At the PBE+D3(BJ) level, TiReS2Se2 [#6] shows a density of 6.680 g/cm³, a mean distance to the nearest neighbour of 2.432 Å, a lattice constant a of 5.833 Å, a lattice constant b of 3.176 Å, a lattice constant c of 12.25 Å and a β of the conventional cell of 91.16 °. According to DFT-PBE, InGa5As6 [Cm] has a density of 5.081 g/cm³, a mean distance to the nearest neighbour of 2.508 Å, a lattice constant a of 7.148 Å, a lattice constant b of 12.38 Å, a lattice constant c of 7.149 Å and a β of the conventional cell of 109.5 °. According to DFT (r2SCAN), Mg3Al5 [#10] has a density of 2.394 g/cm³, a mean distance to the nearest neighbour of 2.887 Å, a lattice constant a of 5.113 Å, a lattice constant b of 2.933 Å, a lattice constant c of 9.615 Å and a β of the conventional cell of 90.50 °. At the DFT-PBEsol level, BiSbSe3 [#9] shows a density of 7.005 g/cm³, a mean distance to the nearest neighbour of 2.718 Å, a lattice constant a of 10.49 Å, a lattice constant b of 7.451 Å, a lattice constant c of 7.254 Å and a β of the conventional cell of 108.3 °. At the rev-vdW-DF2 level, GeSb2Te4 [#160] shows a density of 6.292 g/cm³, a mean distance to the nearest neighbour of 2.994 Å, a lattice constant a of 4.283 Å, a lattice constant c of 41.20 Å and a mean distance from the Sb site to its 6 nearest neighbours of 3.103 Å. Measurements on GeSb2Te4 (stable, layered, R-3m) find a density of 6.467 g/cm³ (calculated from lattice parameters). According to DFT (r2SCAN), ordered Mo0.5W0.5N [#174] has a density of 11.71 g/cm³, a mean distance to the nearest neighbour of 2.031 Å, a lattice constant a of 5.125 Å, a lattice constant c of 5.757 Å and a mean distance from the Mo site to its first shell of neighbours of 2.130 Å. According to DFT (r2SCAN), LuSbO3 [#148] has a density of 7.546 g/cm³, a mean distance to the nearest neighbour of 2.056 Å, a lattice constant a of 5.974 Å, a lattice constant c of 14.73 Å and a mean distance from the Lu site to its 6 nearest neighbours of 2.256 Å. According to DFT-PBE, NaInPCl [#187] has a density of 2.745 g/cm³, a mean distance to the nearest neighbour of 2.576 Å, a lattice constant a of 5.262 Å, a lattice constant c of 5.152 Å and a mean distance from the Na site to its 2 nearest neighbours of 2.576 Å. At the DFT (r2SCAN) level, 6H-GeC [#186] (starting from the P63mc structure) shows a density of 5.902 g/cm³, a mean distance to the nearest neighbour of 1.976 Å, a lattice constant a of 3.226 Å, a lattice constant c of 15.85 Å and a shortest distance from Ge to another atom of 1.976 Å. According to rev-vdW-DF2, Cu2SeBr2 [#47] has a density of 4.645 g/cm³, a mean distance to the nearest neighbour of 2.371 Å, a lattice constant a of 3.708 Å, a lattice constant b of 3.762 Å, a lattice constant c of 9.376 Å and a mean distance from the Se site to its 4 nearest neighbours of 2.396 Å. At the DFT-PBEsol level, ordered NiGe0.5Si0.5 [#31] shows a density of 7.263 g/cm³, a mean distance to the nearest neighbour of 2.295 Å, a lattice constant a of 3.363 Å, a lattice constant b of 5.257 Å, a lattice constant c of 5.642 Å and a mean distance from the Ni site to its 10 nearest neighbours of 2.507 Å. At the DFT-PBEsol level, SrZnRuO4 [#107] shows a density of 6.066 g/cm³, a mean distance to the nearest neighbour of 1.960 Å, a lattice constant a of 3.767 Å, a lattice constant c of 12.27 Å and a mean distance from the Zn site to its first shell of neighbours of 1.901 Å.